First-principles data

An F atom (bonded to O of the surface) of reacted F2 (split into F (on Si) and FHO (with OH from the slab, with no bond to the surface)) on non-crystalline SiO2 carrying 4.1 OH per nm² of surface (coverage 0.69 per nm²) was studied in PBEsol ΔSCF on r²SCAN+rVV10 geometries (remark: its lab check passed, but had no case like this; one small patch, and a learned potential made the glass; the surface is metastable, as it has a lower form; other products may be lower; less sure, as electrons probably drifted into a level that the hole pulls down), where its core-level F 1s binding energy (from the vacuum level of the adsorbate-free surface, calibrated to one measured line) equals 692.59 eV.
An F atom (bonded to C, and to Al of the surface) of intact adsorbed CH2F2 on non-crystalline Al2O3 carrying 7.2 OH per nm² of surface (coverage 0.90 per nm²) was studied in r²SCAN ΔSCF on r²SCAN+rVV10 geometries (remark: its lab check passed, but had no case like this; one small patch, and a learned potential made the glass; the surface is metastable, as it has a lower form), where its core-level F 1s binding energy (from the vacuum level of the adsorbate-free surface, calibrated to one measured line) equals 693.57 eV.
An F atom (bonded to 3 Mo of the surface) of reacted SF6 (split into F3S (on O) and 3 × F (on Mo)) on (110) surface of molybdenum with a 2×1 superstructure of oxygen in threefold hollows at half-monolayer coverage (coverage 0.89 per nm²) was studied in RPBE ΔSCF on r²SCAN+rVV10 geometries (remark: its lab check passed, but had no case like this; other products may be lower), where its core-level F 1s binding energy (from the Fermi level, calibrated to one measured line) equals 684.47 eV.
An F atom (in C5H2F6O2; bonded to C; one of 6 alike) of reacted hexafluoroacetylacetone (enol) (inserted into a surface Si-Si bond) on OH/H-terminated Si(100)-(2×1) (one of each per dimer, all OH on the same side of the dimer row) (coverage 0.85 per nm²) was studied in r²SCAN ΔSCF on r²SCAN+rVV10 geometries (remark: its lab check passed, but had no case like this; other products may be lower), where its core-level F 1s binding energy (from the vacuum level of the adsorbate-free surface, calibrated to one measured line) equals 692.23 eV.
An F atom (in F5Mo; bonded to Mo, and to Ru of the surface; F-Mo 2.11 Å, F-surface Ru 2.16 Å; one of 2 alike) of the adsorbed product of the step MoF6 → MoF5* + F* on bare Ru(0001) slab (coverage 0.99 per nm²) was studied in RPBE ΔSCF on r²SCAN+rVV10 geometries (remark: its lab check passed, but had no case like this; the product may have lower forms), where its core-level F 1s binding energy (from the Fermi level, calibrated to one measured line) equals 683.32 eV.
An F atom (bonded to W; one of 4 alike) of intact adsorbed WF6 on bare monoclinic HfO2(-111) (coverage 0.76 per nm²) was studied in PBEsol ΔSCF on r²SCAN+rVV10 geometries (remark: its lab check passed, but had no case like this; at best metastable, as a reacted form is lower), where its core-level F 1s binding energy (from the vacuum level of the adsorbate-free surface, calibrated to one measured line) equals 690.35 eV.
An F atom (in FN; bonded to N) of reacted NF3 (split into FN (on Ir) and 2 × F (on Ir)) on bare Ir(111) (coverage 0.98 per nm²) was studied in RPBE ΔSCF on r²SCAN+rVV10 geometries (remark: its lab check passed, but had no case like this; other products may be lower), where its core-level F 1s binding energy (from the Fermi level, calibrated to one measured line) equals 684.07 eV.